{"compound": "Na2Pb3CeSe6", "space_group": "C2/m", "method": "r2SCAN+rVV10", "electrons per atom (filled shells, Se 4p)": 4.7, "band centre from the valence band top (filled shells, Se 4p) [eV]": -1.90}
{"compound": "Y12Ni6Si", "space_group": "Im-3", "method": "r²SCAN", "electrons per atom (filled shells, Y 4d)": 2.1, "band centre from the Fermi level (filled shells, Y 4d) [eV]": -1.61, "electrons per atom (filled shells, Ni 3d)": 8.9, "band centre from the Fermi level (filled shells, Ni 3d) [eV]": -2.04, "electrons per atom (filled shells, Si 3p)": 3.3, "band centre from the Fermi level (filled shells, Si 3p) [eV]": -2.05}
{"compound": "AcZnTaO5", "space_group": "C2/c", "method": "r²SCAN", "electrons per atom (filled shells, Ta 5d)": 2.3, "band centre from the valence band top (filled shells, Ta 5d) [eV]": -3.72, "electrons per atom (filled shells, O 2p)": 4.9, "band centre from the valence band top (filled shells, O 2p) [eV]": -2.28}
{"compound": "Sr2Cu4Al5", "space_group": "Fmmm", "method": "r²SCAN", "electrons per atom (filled shells, Cu 3d)": 9.7, "band centre from the Fermi level (filled shells, Cu 3d) [eV]": -3.45, "electrons per atom (filled shells, Al 3p)": 2.7, "band centre from the Fermi level (filled shells, Al 3p) [eV]": -2.84}
{"compound": "Pt5Cu2Sn", "space_group": "Pbam", "method": "r²SCAN", "electrons per atom (filled shells, Pt 5d)": 9.1, "band centre from the Fermi level (filled shells, Pt 5d) [eV]": -3.26, "electrons per atom (filled shells, Cu 3d)": 9.7, "band centre from the Fermi level (filled shells, Cu 3d) [eV]": -2.35, "electrons per atom (filled shells, Sn 5s)": 1.3, "band centre from the Fermi level (filled shells, Sn 5s) [eV]": -8.79}
{"compound": "ordered Rb0.5K0.5AlSn", "space_group": "P4mm", "method": "r²SCAN", "electrons per atom (filled shells, Rb 4p)": 6.0, "band centre from the Fermi level (filled shells, Rb 4p) [eV]": -12.54, "electrons per atom (filled shells, K 3p)": 6.0, "band centre from the Fermi level (filled shells, K 3p) [eV]": -15.40, "electrons per atom (filled shells, Al 3p)": 1.9, "band centre from the Fermi level (filled shells, Al 3p) [eV]": -3.69}
{"compound": "Zr3CoP2", "space_group": "Pnma", "method": "r²SCAN", "electrons per atom (filled shells, Zr 4d)": 3.2, "band centre from the Fermi level (filled shells, Zr 4d) [eV]": -2.51, "electrons per atom (filled shells, Co 3d)": 8.0, "band centre from the Fermi level (filled shells, Co 3d) [eV]": -2.15, "electrons per atom (filled shells, P 3p)": 3.8, "band centre from the Fermi level (filled shells, P 3p) [eV]": -4.50}
{"compound": "Ta3In", "space_group": "P4/mmm", "method": "r²SCAN", "electrons per atom (filled shells, Ta 5d)": 4.0, "band centre from the Fermi level (filled shells, Ta 5d) [eV]": -2.10, "electrons per atom (filled shells, In 5s)": 1.0, "band centre from the Fermi level (filled shells, In 5s) [eV]": -6.70, "electrons per atom (filled shells, In 5p)": 2.5, "band centre from the Fermi level (filled shells, In 5p) [eV]": -3.16}
{"compound": "YAg4Zn2", "space_group": "I4/mmm", "method": "r²SCAN", "electrons per atom (filled shells, Y 4d)": 2.3, "band centre from the Fermi level (filled shells, Y 4d) [eV]": -2.39, "electrons per atom (filled shells, Ag 4d)": 9.8, "band centre from the Fermi level (filled shells, Ag 4d) [eV]": -5.26, "electrons per atom (filled shells, Zn 3d)": 10, "band centre from the Fermi level (filled shells, Zn 3d) [eV]": -7.57}
{"compound": "rhombohedral barium cerium oxide", "method": "r²SCAN", "electrons per atom (filled shells, O 2p)": 4.9, "band centre from the valence band top (filled shells, O 2p) [eV]": -1.38}
{"compound": "Co2Al3", "space_group": "I4/mmm", "method": "r²SCAN", "electrons per atom (filled shells, Co 3d)": 8.0, "band centre from the Fermi level (filled shells, Co 3d) [eV]": -2.16, "electrons per atom (filled shells, Al 3p)": 2.3, "band centre from the Fermi level (filled shells, Al 3p) [eV]": -4.49}
{"compound": "KFeRhS3", "space_group": "P21/m", "method": "r²SCAN", "electrons per atom (filled shells, K 3p)": 6.0, "band centre from the valence band top (filled shells, K 3p) [eV]": -14.53, "electrons per atom (filled shells, Fe 3d)": 6.5, "band centre from the valence band top (filled shells, Fe 3d) [eV]": -3.46, "electrons per atom (filled shells, Rh 4d)": 7.8, "band centre from the valence band top (filled shells, Rh 4d) [eV]": -3.06}